Calculated properties

When Ta substituting for Ga in zinc-blende GaAs [F-43m] (1 in 16) is calculated with r2SCAN+D3(BJ), the net spin moment of the cell is 2 μB and the largest spin moment on one atom is 0.908 μB.